| crystal | symmetry | functional | volume per atom [Å3/atom] |
|---|---|---|---|
| monoclinic ZrCu2RbCsSe4 | P2, #3 | r²SCAN+rVV10 | 27.2 |